Calculated properties

When AuLi2AsS4 (P-42m) is calculated with DFT (PBEsol), the V/N is 20.4 Å3/atom.